DFT-r2SCAN predicts that CaLaInGa [#216] has a dNN(Ca–Ga) of 3.31 Å and a dNN(La–In) of 3.31 Å.
DFT-r2SCAN predicts that NiPd2S2 [#72] has an average Bader volume of Ni of 9.8 Å³, an average Bader volume of Pd of 15.2 Å³ and an average Bader volume of S of 16.1 Å³.
DFT-r2SCAN predicts that Y2CuAl [#225] (remark: metallic, and in good metals electrons carry most of the heat) has a bulk modulus divided by modulus of rigidity of 1.96, a longitudinal elastic wave velocity (vl) of 4.88 km s⁻¹, a shear wave velocity of 2.69 km s⁻¹, an average acoustic velocity of 3.00 km s⁻¹, a θ_Debye of 315 K and a minimum phonon thermal conductivity of 0.71 W/(m K).
DFT-r2SCAN predicts that TaNiAu [#12] has an ε1 at 633 nm of 12 and an imaginary relative permittivity (2nk) at 633 nm of 24.
DFT-r2SCAN predicts that Fe5CoGa2 [#55] has a volume dependence of the magnetic moment, ∂ln m/∂ln V of 0.73 and a bulk modulus under hydrostatic loading of 160 GPa.
DFT-r2SCAN gives YFe4Si2 [#58] a ⟨q_Bader⟩(Y) of 1.67 e, a ⟨q_Bader⟩(Fe) of -0.06 e and a ⟨q_Bader⟩(Si) of -0.71 e.
r2SCAN+rVV10 shifted to the HSE06 gap predicts that RbTlPdCl4 [#47] has a na(589 nm) of 1.77, a b-axis refractive index at 589 nm of 1.97 and a refractive index for 589 nm light polarised parallel to the c-axis of 1.94.
DFT-r2SCAN predicts that BaIr2O6 [R3] has a 15 component of the elastic stiffness tensor in Voigt notation of -2.5 GPa.
DFT-r2SCAN gives NaC2O2 [#14] an electron effective mass along [100] of 1.5 mₑ and a conduction-band effective mass along b of 4.7 mₑ.
DFT-r2SCAN gives Zr3Ti4 [P63/m] a formation enthalpy of 0.05 eV/atom.
DFT-r2SCAN gives NbVB [#139] a worst-axis ρ0λ of 17.5 ×10⁻¹⁶ Ω m².
r2SCAN+U gives FeSb4O12 [#1] an average Bader volume of Fe of 7.8 Å³, an average Bader volume of Sb of 9.0 Å³ and an average Bader volume of O of 13.5 Å³.